DFT results

crystal; space group; system; functional; remark; result
Fr2Na3Br5; C2/m; (010) surface, 7.0 Å film; DFT-HSE06; -; calculated Eg 4.52 eV
rhombohedral Ti5Al2C2N; R-3m, #166; point defect O_i^{×}, pure-element reservoirs, 40-atom supercell; DFT-PBEsol; -; E_form -3.76 eV
VCr3Pt12; Im-3m; -; DFT (LDA); -; compression modulus 289 GPa
hexagonal NaO; P63/mmc, #194; point defect He_i^{×}, supercell of 32 atoms; DD-r2SCANH; -; "calculated largest energy gap near the Fermi level 6.571 eV; calculated gap between the highest occupied and lowest unoccupied levels 6.571 eV"
Sr2NiPoO6; C2/m; N substituting for O (5-fold site), 1 in 18; r2SCAN+rVV10; -; substitution energy 4.55 eV
monoclinic Mn6Fe3Co2Ni; Cm, #8; -; DFT-PBEsol; -; "density 9.257 g/cm³; average nearest-neighbour interatomic distance 2.382 Å; a-axis lattice constant 8.873 Å; b-axis lattice constant 7.297 Å; lattice parameter c 4.253 Å; angle β between the conventional lattice vectors a and c 118.6 degrees"
tetragonal Fe2Pd9Bi; P4/mmm, #123; point defect Pt_Pd (site 2 of 4), sublattice concentration 1/18; DFT-PBEsol; -; "density of states N(E) averaged over approximately EF ± 0.4 eV 0.901 states/eV per atom; electron spin polarization in an energy window around EF -39.88 %; net spin magnetic moment per cell 18.08 Bohr magnetons; largest local spin magnetic moment μ_spin 3.380 Bohr magnetons"
Sn3Sb2Se6; P-31m; Cu substituting for Sn (site 2 of 2), 1 in 9; vdW-DF-cx; doubtful: it includes the strain energy of another functional's geometry; substitution energy 1.42 eV
hexagonal Ti6Bi2P; P-62m, #189; -; MACE-MPA-0 (machine-learned potential); -; compression modulus 113 GPa
orthorhombic Rh2Si; Pnma, #62; point defect Sn_Si, sublattice concentration 1/8; DFT-r2SCAN; -; density of states N(E) averaged over approximately EF ± 0.4 eV 0.646 states/eV per atom
monoclinic AgPb2ClBr4(100) surface; C2/m, #12; 5.9 Å thick layer; HSE12; -; electron affinity χ 3.36 eV
orthorhombic SrRh2SiGe; Cmme, #67; -; DFT-r2SCAN; -; "a-axis lattice constant 6.019 Å; b-axis lattice constant 6.031 Å; lattice parameter c 9.944 Å"
Bi2Sb2S3Se3; -; point defect P_Sb (6-fold site) in a sheet, sublattice concentration 1/12; DFT-HSE06; doubtful; electron affinity χ 4.31 eV
NbMnFeAl; F-43m; (110) surface, 10.4 Å film; DFT-r2SCAN; -; calculated Eg 0.00 eV
Hf5N2; P-1; Bi substituting for Hf (site 3 of 3), 1 in 20; r2SCAN+D3(BJ)-ATM+SOC; doubtful: it includes the strain energy of another functional's geometry; substitution energy 3.83 eV
tetragonal PdCuIn4; I422, #97; point defect N_i^{×}, pure-element reservoirs, 24-atom supercell; DFT-r2SCAN; -; E_form 0.98 eV